compound, symmetry, case, experimental value, theory, remark, result
ScSbO4, C2/c, -, -, HSE06, -, computed largest Eg near the Fermi energy 4.346 eV; computed E_gap (HOMO-LUMO) 4.346 eV
La2O3, R-3, -, La2O3 (P-3m1): band gap 5.7 eV, WC, -, computed largest Eg near the Fermi energy 3.633 eV; computed E_gap (HOMO-LUMO) 3.633 eV
Cd5ZnSe5Te, Pmm2, "V_Se^0 defect (site 4 of 5), 24-atom host supercell", -, rSCAN, -, computed largest Eg near the Fermi energy 1.133 eV; computed E_gap (HOMO-LUMO) 1.133 eV
ZnGeO3 ilmenite, -, "W_Zn defect, 1 out of 8", -, HISS, "doubtful: the moment doesn't fit the electron count, so bands are partly filled on this k-mesh", computed largest Eg near the Fermi energy 3.229 eV; computed E_gap (HOMO-LUMO) 0.000 eV; total spin moment ms of the cell 3 μ_B; maximum site-projected spin moment 1.760 μ_B